Simulation summary

Compound & Space group & System & Functional & Density of states within about 0.2 eV of the Fermi energy [states/eV per atom] \\
\hline
trigonal Zr3NbAl2C2 & P3m1, trigonal & (0001) in-plane biaxial strain of +2%, no out-of-plane cell relaxation & HSE06 hybrid DFT & 0.242 \\